[GW (G0W0 from PBE)] NaYS2 (R-3m): calculated minimum vertical band gap = 4.547 eV
[GW (G0W0 from LDA)] trigonal GaSrSiH (P3m1): calculated minimum vertical band gap = 1.635 eV
[GLLB-SC] rhombohedral barium titanate (R3m): calculated minimum vertical band gap = 4.480 eV; vs observed: BaTiO3 (tetragonal, P4mm): smallest direct gap = 3.13 eV (single crystal, 298 K, from k^2 extrapolation, optical absorption edge)
[PBEsol] B2 potassium chloride: calculated minimum vertical band gap = 5.170 eV; vs observed: KCl (Fm-3m): band gap = 8.4 eV (direct)